Simulation summary

| crystal | symmetry | system | method | remark | A_iso(⁶⁹Ga) [MHz] | ⁶⁹Ga anisotropic hyperfine parameter b (A∥ = a + 2b) [MHz] |
|---|---|---|---|---|---|---|
| zinc-blende GaAs | F-43m | O on As's site next to interstitial H, charge +1, spin 1/2, about Cs symmetry, nucleus: Ga with 4 As at 2.45 to 2.46 Å, 3.95 Å from the atom with the most spin | hybrid DFT (HSE06) | this charge is never the stable one; the isotropic part lacks core polarization | 88.6 | 5.59 |
| wurtzite gallium(III) nitride | P6₃mc, no. 186 | Fᵢ–Mn_Ga center, charge +2, spin 1/2, about Cs symmetry, nucleus: Ga with 4 N at 1.90 to 2.03 Å, 3.51 Å from the atom with the most spin | r2SCAN on HSE06 geometries | may be spin-contaminated; the isotropic part lacks core polarization; in a test radical the isotropic part was over 25% off the all-electron value | 26.8 | -0.99 |
| β-Ga2O3 | C2/m | C on O's site next to S on O's site, charge +1, spin 1/2, on the O site with 3 Ga at a mean 1.91 Å and the O site with 3 Ga at a mean 1.91 Å, about C1 symmetry, nucleus: Ga with 3 O at 1.80 to 1.82 Å and 1 S at 2.23 Å, 3.14 Å from the atom with the most spin | r2SCAN on HSE06 geometries | this charge is never the stable one; the isotropic part lacks core polarization; in a test radical the isotropic part was over 25% off the all-electron value | 37.1 | 3.34 |